First-principles data

Task: estimate the PET-OMat-S (machine-learned potential) result for CdHgSeTe in I-4m2, no. 119.
Answer: S-wave velocity of the polycrystalline material 1.460 km/s and ΘD (elastic) 151.4 K

Task: estimate the RPBE result for Al2AsGa4P5 in Cm, no. 8 (under biaxial strain of -1% in the (001) plane).
Answer: theoretical band-gap energy 1.27 eV

Task: estimate the PBE result for Ge3N8Si3 in Cc, no. 9.
Answer: theoretical band-gap energy 3.08 eV

Q: What does r2SCAN give for PbTe (lead telluride) in Pm-3m, no. 221?
A: The theoretical band-gap energy is 0.00 eV.
In experiments on PbTe (phase not stated), the band gap is 0.3 eV (298 K, from conductivity slope or optical absorption edge, not stated which).

Q: What does rev-vdW-DF2 give for Ge2STe in Cm, no. 8 (uniaxial strain ε = -2.4% along [100])?
A: The theoretical minimum direct band gap is 0.738 eV.

Q: What does PBEsol give for orthorhombic lanthanum dititanate in Cmc2_1, no. 36 (under biaxial strain of -1% in the (010) plane)?
A: The unit-cell edge length a is 3.853 Å, the unit cell dimension b is 25.62 Å, the c-axis length is 5.473 Å, the crystal density is 5.968 g/cm³, the average distance from each atom to its closest neighbor is 1.965 Å and the d_min(La–first shell) is 2.382 Å.
When unstrained La2Ti2O7 (P21) is measured, the density is 5.6 g/cm³.

Q: What does r2SCAN give for O8Si3Sn in C2/m, no. 12 (under biaxial strain of -1% in the (010) plane)?
A: The theoretical band-gap energy is 4.41 eV.

Task: estimate the r2SCAN result for Cd2HgSTe2 in Imm2, no. 44 (uniaxial strain ε = -0.8% along [001]).
Answer: theoretical band-gap energy 0.49 eV

Q: What does rev-vdW-DF2 give for AlGa2In3N6 in Cm, no. 8 (at 8 GPa)?
A: The theoretical band-gap energy is 0.69 eV.

Q: What does MACE-MPA-0 (machine-learned potential) give for IrNiPt2Si4 in Pm, no. 6 (at 16 GPa)?
A: The volume is 13.4 Å³ per atom.

Task: estimate the PBE result for AgMo3 in Pm-3m, no. 221.
Answer: DOS within ~0.2 eV of EF 0.629 states/eV per atom, mean magnitude of the group velocity on the Fermi surface 6.144 10⁵ m/s, Voigt–Reuss–Hill shear modulus 85.25 GPa, VRH Young's modulus 226.6 GPa, second-order elastic constant C11 271.3 GPa and second-order elastic constant C12 195.2 GPa

Task: estimate the r2SCAN result for AlGaN2 in C2/m, no. 12 (using the ScAlN2 cell parameters) (remark: without LO-TO splitting).
Answer: highest Γ-point phonon frequency 643 cm-1

Q: What does r2SCAN give for ReCl6 (rhenium hexachloride) in R-3, no. 148?
A: The DOS within ~0.2 eV of EF is 0.511 states/eV per atom, the spin polarisation near the Fermi level is 99.91 % and the largest atomic spin magnetic moment is 0.927 μB.

Q: What does PBEsol give for MgO2Zn in Cm, no. 8 (Cm ordering, 56% unlike pairs)?
A: The volume is 11.9 Å³ per atom.

Task: estimate the PBEsol result for As2BeCe2Te in P-6m2, no. 187 (at 1.5 GPa).
Answer: volumetric change -3.210 %

Task: estimate the MACE-MPA-0 (machine-learned potential) result for ilmenite-type lithium tantalate (remark: without LO-TO splitting).
Answer: highest Γ-point phonon frequency 786 cm-1

Task: estimate the vdW-DF2 result for ScAl3N4 in Cm (+2% biaxial strain in the (100) plane, other dimensions held).
Answer: harmonic mean of the directional hole effective masses 2.696 m_e

Task: estimate the PBEsol result for N2NbSY in P-6m2, no. 187 (under uniaxial strain of +1% in the [0001] direction, other dimensions fixed).
Answer: lowest q = 0 optical phonon frequency ν_opt (minus sign if imaginary) 70.35 cm-1

Task: estimate the PBE result for Ge2SiSn in P-4m2, no. 115.
Answer: volume 25.8 Å³ per atom

Q: What does r2SCAN give for tetragonal lead titanate in P4mm, no. 99 (under biaxial strain of -2% in the (001) plane) (remark: without LO-TO splitting)?
A: The highest Γ-point phonon frequency is 761 cm-1.
In the lab, unstrained PbTiO3 (tetragonal, P4mm) shows a highest zone-centre phonon of 794 cm⁻¹ (single crystal, A1(LO3) mode, Raman).

Q: What does PBEsol give for MoS4Se4W3 in P3m1, no. 156 (under biaxial strain of -2% in the (0001) plane)?
A: The harmonic mean of the directional hole effective masses is 0.899 m_e.

Task: estimate the PET-OMAD-S (machine-learned potential) result for Ge3Pt8Si5 in Pm, no. 6.
Answer: volume 15.4 Å³ per atom

Task: estimate the LDA result for B2MnNb2 in P4/mbm, no. 127 (magnetic ordering: ferromagnetic).
Answer: magnetic moment per atom 0.06 μB/atom

Q: What does MACE-MPA-0 (machine-learned potential) give for Y4InN5 in R-3m?
A: The Voigt–Reuss–Hill shear modulus is 98.33 GPa, the VRH Young's modulus is 243.4 GPa, the second-order elastic constant C11 is 299.4 GPa, the second-order elastic constant C12 is 88.12 GPa, the second-order elastic constant C13 is 78.26 GPa and the second-order elastic constant C33 is 305.1 GPa.

Q: What does SevenNet-0 (machine-learned potential) give for Br2OPb2 in Cmmm, no. 65 (remark: without LO-TO splitting)?
A: The highest Γ-point phonon frequency is 316 cm-1.

Task: estimate the PET-MAD-S 1.6 (machine-learned potential) result for Ge3Si5Sn4 in Cm, no. 8 (at 4 GPa).
Answer: volume 25.3 Å³ per atom

Q: What does SevenNet-l3i5 (machine-learned potential) give for CoRu in P3m1, no. 156?
A: The volume is 12.6 Å³ per atom.

Task: estimate the PBEsol result for CCr2N in P-6m2, no. 187 (biaxially strained by +2.4% in the (10-10) plane, cell otherwise fixed).
Answer: DOS within ~0.2 eV of EF 0.499 states/eV per atom, strain-induced change in total energy 26.69 meV per atom and mean in-plane normal stress in the tension-positive convention 21.42 GPa

Q: What does PBE give for La3O6Y in P3m1, no. 156 (under biaxial strain of -0.5% in the (0001) plane)?
A: The average electron effective mass is 1.59 m_e.

Task: estimate the LDA result for cubic ceria (remark: doubtful).
Answer: average electron effective mass 3.29 m_e

Task: estimate the revPBE result for Fe2PdPt in Pmmm, no. 47.
Answer: DOS within ~0.2 eV of EF 0.628 states/eV per atom, mean magnitude of the group velocity on the Fermi surface 4.560 10⁵ m/s, spin polarisation near the Fermi level -49.73 % and largest atomic spin magnetic moment 2.969 μB

Task: estimate the HSE03 result for GeTi in F-43m, no. 216.
Answer: theoretical band-gap energy 0.51 eV